{"formula": "MgPbSnS3", "sg": "P3m1", "case": "Ge substituting for Sn, 1 in 4", "xc": "AM05", "remark": "doubtful: it includes the strain energy of another functional's geometry", "substitution energy [eV]": 0.48}